{"compound": "YCuIn", "space_group": "Pmma", "method": "r2SCAN", "average QTAIM charge of Y [e]": 1.60, "average QTAIM charge of Cu [e]": -1.04, "average QTAIM charge of In [e]": -0.56}
{"compound": "P6Rh7Y4", "space_group": "Im-3m", "method": "r2SCAN", "electric field gradient V_zz at Y [×10²¹ V/m²]": 12.3, "yttrium electric field gradient (EFG) asymmetry parameter": 0.00, "electric field gradient V_zz at P [×10²¹ V/m²]": 2.39, "phosphorus electric field gradient (EFG) asymmetry parameter": 0.00}
{"compound": "AcO6TaTi", "space_group": "C2", "method": "r2SCAN shifted to the HSE06 gap", "refractive index n for 589 nm light polarised nearly normal to the b–c plane": 2.04, "refractive index n_b at 589 nm": 2.11, "principal refractive index at 589 nm (axis inclined 8° to c)": 2.12}
{"compound": "CuNi15V4", "space_group": "P4/mmm", "method": "r2SCAN", "average volume per atom [A^3/atom]": 10.9}